First-principles data

* NaSr2InI4Br2 (space group P1, no. 1): DFT-HSE06 (remark: doubtful: it includes the strain energy of another functional's geometry) formation energy referenced to the R3 phases of NaSr2InBr6 and NaSr2InI6 6.544 meV atom⁻¹